GGA-PBEsol predicts that intermetallic Fe2Ru3Ni3 (space group Pmmm, no. 47) (under uniaxial strain of +1.2% in the [010] direction) has a volume per atom of 11.8 Å3/atom. PET-OMat-S (machine-learned potential) predicts that CuPt-ordered In0.5Ga0.5As (space group R3m, no. 160) ((0001) biaxial strain, ε = +2.4%) has an elastic strain energy of 10.65 meV/atom and an average of the two in-plane principal stresses (tension taken as positive) of 2.566 GPa. PBE+D3(BJ) gives BrMg2P (space group R3m, no. 160) an elastic constant C33 of 36.48 GPa and an elastic constant C44 of 8.02 GPa. PBEsol+D3(BJ) gives indium gallium aluminum phosphide (InGaAlP3) (space group Imm2, no. 44) (remark: doubtful: it includes the strain energy of another functional's geometry) an enthalpy of formation of -0.33 eV per atom.